Computed values

When wurtzite-type Al$_{0.67}$Sc$_{0.33}$N doped with zinc on 2.08% of the cation sites and oxygen on 2.08% of the anion sites (stress-free, one quasi-random Al31Sc16ZnN47O cell, uniform polarization reversal through the layered hexagonal structure) is calculated with LDA, the switched charge density along c divided by two (P$_{s}$) is 105.6 μC/cm2.

When wurtzite AlN doped with 8.33% Y on the cation sites ((0001) film at +2% biaxial strain, one quasi-random Al44Y4N48 cell, uniform polarization reversal through the layered hexagonal structure) is calculated with r2SCAN+rVV10, the switched charge density along c divided by two (P$_{s}$) is 116.9 μC/cm2, the mean anion displacement between the two polarization states, relative to the cations is 1.076 Å and the effective charge of an anion over its travel is -3.03 e.

We ran r²SCAN on wurtzite AlN with Y on 33.3% of the cation sites ((0001) film at +2% biaxial strain, one quasi-random Al32Y16N48 cell, uniform polarization reversal through the layered hexagonal structure) and found that its switched charge density along c divided by two (P$_{s}$) is 94.5 μC/cm2.

We ran LDA on wurtzite GaN with Gd on 33.3% of the cation sites ((0001) film at +2% biaxial strain, one quasi-random Ga32Gd16N48 cell, uniform polarization reversal through the layered hexagonal structure) and found that its switched charge density along c divided by two (P$_{s}$) is 98.9 μC/cm2.

When polar orthorhombic ZrO$_{2}$ (space group Pca2₁) ((101) film at +1% biaxial strain, uniform polarization reversal with the polar and spacer layers swapping roles) is calculated with LDA (remark: not checked against measurements), the switched charge density along c divided by two (P$_{s}$) is 53.8 μC/cm2.

We ran r2SCAN+rVV10 on Ga-Gd co-doped wurtzite AlN with 4.17% Ga and 4.17% Gd on the cation sites (stress-free, one quasi-random Al44Ga2Gd2N48 cell, uniform polarization reversal through the layered hexagonal structure) and found that its switched charge density along c divided by two (P$_{s}$) is 131.5 μC/cm2, its mean anion displacement between the two polarization states, relative to the cations is 1.183 Å and its effective charge of an anion over its travel is -2.97 e.